monoclinic Mg5SrSe5S (Cm, monoclinic) by LDA (remark: doubtful: it includes the strain energy of another functional's geometry) => energy of mixing from SrMg5Se6 and SrMg5S6 in the C2/m structure 5.494 meV/atom
monoclinic Mg5SrSe2S4 (C2, monoclinic) by SCAN+rVV10 (remark: doubtful: it includes the strain energy of another functional's geometry) => energy of mixing from SrMg5Se6 and SrMg5S6 in the C2/m structure 11.18 meV/atom